Simulation summary

mercury telluride, (110) film, t ≈ 7 Å, outermost Te atoms replaced with S | HSE06@PBE | conduction band minimum below the vacuum level: 5.25 eV
Ge5Si3 (No. 160), neutral native Si interstitial (Si_{i}), Si-rich environment, 32 atoms per supercell | r2SCAN (remark: doubtful) | formation energy: 4.16 eV
perovskite barium zirconium sulfide (001) (No. 62), film 10.5 angstroms in thickness | PBE (remark: doubtful: a label or description may not fit the structure that was computed) | surface energy γ: 0.50 J/m²
CaO (I4/mmm), neutral Li interstitial, under +3% of biaxial strain in the (001) plane, 32-atom cell | PBE | largest displacement of a host atom: 0.255 Å
Ge7Sn (No. 156), neutral Ge-on-Sn antisite defect (Ge_{Sn}), +3% biaxial strain in the (0001) plane, 32-atom supercell | GFN1-xTB (tight binding) | calculated energy separation between the highest filled and lowest empty states: 0.000 eV
GaInSe2 (No. 164), sheet, 4L | HSE06@PBE | conduction band minimum below the vacuum level: 4.47 eV
Ge3Si2Sn (No. 156) | PBE | volume: 24.5 Å³ per atom
tin dioxide (No. 61), neutral Sn vacancy (V_{Sn}), Sn-rich environment, 48 atoms per supercell | SevenNet-0+D3(BJ) (machine-learned potential) | formation energy: 11.01 eV
N2OTi2 (010) (No. 36), film 12.0 angstroms in thickness | WC | calculated Eg^dir: 2.151 eV
ZnGeBr6 (R3) | PET-MAD-S 1.6+D3(BJ) (machine-learned potential) | lowest optical-branch frequency at the BZ center (negative for an imaginary mode): 63.43 cm-1
Ga2TeSe (P63mc) | PET-OMat-S+D3(BJ) (machine-learned potential) (remark: without LO-TO splitting) | highest Γ-point phonon frequency: 286 cm-1
CN2Nb2Zr (No. 139), neutral N-on-C antisite defect (N_{C}), supercell size: 30 atoms | PBEsol | DOS near EF (about ±0.4 eV): 0.411 states/eV per atom